Computed values

[r2SCAN] cubic intermetallic LiMn2Al (Fm-3m, #225): maximum local moment m_max = 3.92 Bohr magnetons, saturation magnetization = 0.00 T, modulus of the electron spin polarization P(EF) = 0.00 %, ferromagnetic stabilization energy relative to the lowest competing magnetic order = -122 meV per magnetic atom
[r2SCAN] orthorhombic strontium cobalt nitride (Sr4CoN3) (Pmmm, #47): maximum local moment m_max = 2.07 Bohr magnetons, saturation magnetization = 0.00 T, modulus of the electron spin polarization P(EF) = 21 %, ferromagnetic stabilization energy relative to the lowest competing magnetic order = -56 meV per magnetic atom
[r2SCAN] La2YFe4Rh2Si6 (I4/mmm): maximum local moment m_max = 2.35 Bohr magnetons, saturation magnetization = 0.00 T, modulus of the electron spin polarization P(EF) = 0.00 %, ferromagnetic stabilization energy relative to the lowest competing magnetic order = -28.6 meV per magnetic atom
[BEEF-vdW] tetragonal manganese platinum oxide (MnPtO4) (I4_1md, #109): maximum local moment m_max = 2.34 Bohr magnetons, saturation magnetization = 0.00 T, modulus of the electron spin polarization P(EF) = 0.00 %, ferromagnetic stabilization energy relative to the lowest competing magnetic order = -24 meV per magnetic atom
[r2SCAN] Mn2FeP (Pmmm): maximum local moment m_max = 3.41 Bohr magnetons, saturation magnetization = 0.53 T, modulus of the electron spin polarization P(EF) = 24 %, ferromagnetic stabilization energy relative to the lowest competing magnetic order = -99 meV per magnetic atom
[r²SCAN+rVV10] VSnAs2 (P-1): maximum local moment m_max = 1.73 Bohr magnetons, saturation magnetization = 0.00 T, modulus of the electron spin polarization P(EF) = 0.00 %, ferromagnetic stabilization energy relative to the lowest competing magnetic order = -53 meV per magnetic atom
[r²SCAN+U] Cu6FeAlRh6O15 (P3m1) (remark: the magnetic order is undecided): maximum local moment m_max = 3.58 Bohr magnetons, saturation magnetization = 0.00 T
[r2SCAN] monoclinic copper oxide (Cu7O6) (P2/m, #10): maximum local moment m_max = 0.58 Bohr magnetons, saturation magnetization = 0.00 T, ferromagnetic stabilization energy relative to the lowest competing magnetic order = -34.5 meV per magnetic atom
[r2SCAN] Ba5Ti2Tc2O13 (Cmcm): maximum local moment m_max = 1.58 Bohr magnetons, saturation magnetization = 0.00 T, ferromagnetic stabilization energy relative to the lowest competing magnetic order = -87 meV per magnetic atom
[r²SCAN+rVV10] trigonal intermetallic Co2PdBi (P3, #143) (remark: the magnetic order is undecided): maximum local moment m_max = 2.13 Bohr magnetons, saturation magnetization = 0.64 T, modulus of the electron spin polarization P(EF) = 43 %, ferromagnetic stabilization energy relative to the lowest competing magnetic order = 0.0 meV per magnetic atom
[r2SCAN] tetragonal lutetium yttrium cobalt carbide (LuYCo2C2) (P4_2/mcm, #132): maximum local moment m_max = 1.33 Bohr magnetons, saturation magnetization = 0.00 T, modulus of the electron spin polarization P(EF) = 0.00 %, ferromagnetic stabilization energy relative to the lowest competing magnetic order = -62 meV per magnetic atom
[r²SCAN+rVV10] Y2NbS5 (Pnma): maximum local moment m_max = 0.64 Bohr magnetons, saturation magnetization = 0.07 T, modulus of the electron spin polarization P(EF) = 100 %, ferromagnetic stabilization energy relative to the lowest competing magnetic order = 9 meV per magnetic atom
[r2SCAN] Ag4RuO5 (P-1): maximum local moment m_max = 1.05 Bohr magnetons, saturation magnetization = 0.00 T, modulus of the electron spin polarization P(EF) = 0.00 %, ferromagnetic stabilization energy relative to the lowest competing magnetic order = -23 meV per magnetic atom
[r2SCAN] RhVO4 (Cmmm): maximum local moment m_max = 0.39 Bohr magnetons, saturation magnetization = 0.04 T, modulus of the electron spin polarization P(EF) = 55 %, ferromagnetic stabilization energy relative to the lowest competing magnetic order = 6 meV per magnetic atom
[r2SCAN] Cu2Mn3Te4 (Pna21): maximum local moment m_max = 4.40 Bohr magnetons, saturation magnetization = 0.00 T, ferromagnetic stabilization energy relative to the lowest competing magnetic order = -130.7 meV per magnetic atom
[r²SCAN+U] orthorhombic manganese iridium oxide (MnIr2O5) (Pmn2_1, #31): maximum local moment m_max = 4.26 Bohr magnetons, saturation magnetization = 0.00 T, modulus of the electron spin polarization P(EF) = 0.00 %, ferromagnetic stabilization energy relative to the lowest competing magnetic order = -92 meV per magnetic atom
[r2SCAN] orthorhombic intermetallic Fe9Ga7 (Cmmm, #65): maximum local moment m_max = 2.84 Bohr magnetons, saturation magnetization = 0.00 T, modulus of the electron spin polarization P(EF) = 0.00 %, ferromagnetic stabilization energy relative to the lowest competing magnetic order = -21 meV per magnetic atom
[r2SCAN] trigonal chromium tin germanide (Cr2SnGe) (P-3m1, #164): maximum local moment m_max = 3.05 Bohr magnetons, saturation magnetization = 0.00 T, modulus of the electron spin polarization P(EF) = 0.00 %
[r²SCAN+rVV10] ZnFeAl2Te6 (P1) (remark: the magnetic order is undecided): maximum local moment m_max = 3.36 Bohr magnetons, saturation magnetization = 0.04 T, modulus of the electron spin polarization P(EF) = 15 %, ferromagnetic stabilization energy relative to the lowest competing magnetic order = -9 meV per magnetic atom
[r2SCAN] tetragonal titanium vanadium nitride (TiVN2) (P4/nmm, #129): maximum local moment m_max = 1.34 Bohr magnetons, saturation magnetization = 0.00 T, modulus of the electron spin polarization P(EF) = 0.00 %, ferromagnetic stabilization energy relative to the lowest competing magnetic order = -152.9 meV per magnetic atom
[r2SCAN] tetragonal vanadium chromium silicide (V2Cr3Si) (P4_2/mmc, #131): maximum local moment m_max = 1.13 Bohr magnetons, saturation magnetization = 0.00 T, modulus of the electron spin polarization P(EF) = 0.00 %, ferromagnetic stabilization energy relative to the lowest competing magnetic order = -10 meV per magnetic atom
[r2SCAN] hexagonal intermetallic Co2TiIn (P6_3/mmc, #194): maximum local moment m_max = 1.42 Bohr magnetons, saturation magnetization = 0.00 T, modulus of the electron spin polarization P(EF) = 0.00 %, ferromagnetic stabilization energy relative to the lowest competing magnetic order = -27 meV per magnetic atom
[r2SCAN] tetragonal niobium vanadium oxide (Nb7V2O9) (P4/mmm, #123): maximum local moment m_max = 1.44 Bohr magnetons, saturation magnetization = 0.01 T, modulus of the electron spin polarization P(EF) = 4 %
[r2SCAN] tetragonal scandium silicide (Sc2Si) (P4/mbm, #127): maximum local moment m_max = 0.43 Bohr magnetons, saturation magnetization = 0.00 T, modulus of the electron spin polarization P(EF) = 0.00 %, ferromagnetic stabilization energy relative to the lowest competing magnetic order = -9 meV per magnetic atom